Computed values

LAK predicts that Ge$_5$S$_2$SeTe$_2$ (No. 107) has an E$_f$ of 0.0 eV atom⁻¹.